BLYP predicts that chalcopyrite zinc germanium arsenide (I-42d) (uniaxially strained by -3% along [001]) has an E_strained − E_unstrained of 4.268 meV per atom and an axial stress under uniaxial loading (tensile positive) of -1.758 GPa.

PET-OMat-S (machine-learned potential) gives CGeSiSn (P3m1) (uniaxial ε_[11-20] = -2.4%, ε⊥ = 0) an E_strained − E_unstrained of 5.748 meV per atom and an axial stress under uniaxial loading (tensile positive) of -4.111 GPa.

MACE-MPA-0 (machine-learned potential) predicts that As2Ga3N (P3m1) (uniaxially strained by -0.5% along [0001]) has an E_strained − E_unstrained of 0.179 meV per atom and an axial stress under uniaxial loading (tensile positive) of -0.596 GPa.

PET-OMat-S (machine-learned potential) gives Li2W2O7 (P-1) (-1% biaxial strain in the (001) plane) an E_strained − E_unstrained of 1.019 meV per atom and a mean in-plane stress (negative in compression) of -1.261 GPa.

r2SCAN meta-GGA gives La2Y2Lu2O9 (P3m1) (+1.2% uniaxial strain along [0001]) an E_strained − E_unstrained of 0.774 meV per atom and an axial stress under uniaxial loading (tensile positive) of 1.437 GPa.

PET-OMat-S (machine-learned potential) gives rock-salt EuS (Fm-3m) (+1.6% uniaxial strain along [111]) an E_strained − E_unstrained of 1.368 meV per atom and an axial stress under uniaxial loading (tensile positive) of 1.109 GPa.

DFT (PBE) predicts that a sheet of Si2AsP (+1% biaxial strain in its plane) has an E_strained − E_unstrained of 1.786 meV per atom and an average in-plane stress (tensile positive) of 0.942 N/m.

DFT (PBEsol) predicts that alpha-magnesium sulfate ((001) in-plane biaxial strain of -0.5%) has an E_strained − E_unstrained of 0.479 meV per atom and a mean in-plane stress (negative in compression) of -1.014 GPa.

DFT (PBEsol) predicts that BaO12Sb4Sr (P2/m) (uniaxially strained by +1.5% along [100]) has an E_strained − E_unstrained of 1.495 meV per atom and an axial stress under uniaxial loading (tensile positive) of 2.207 GPa.

DFT (PBEsol) gives LiTaO3 (R-3c) (+2% uniaxial strain along [0001]) an E_strained − E_unstrained of 2.916 meV per atom and an axial stress under uniaxial loading (tensile positive) of 4.445 GPa.

PET-MAD-S 1.6 (machine-learned potential) gives L10 GaTi (P4/mmm) (+2.4% (001) biaxial strain, out-of-plane dimension fixed) an E_strained − E_unstrained of 13.25 meV per atom and a mean in-plane stress (negative in compression) of 5.431 GPa.

PET-OMat-S (machine-learned potential) gives C2CrTi (R-3m) (uniaxial ε_[0001] = -3.6%, ε⊥ = 0) an E_strained − E_unstrained of 17.31 meV per atom and an axial stress under uniaxial loading (tensile positive) of -16.85 GPa.